Within BEEF-vdW, monoclinic Fe₂Co₇Pt₃ (Cm, #8) is found to have a calculated band gap of 0.00 eV.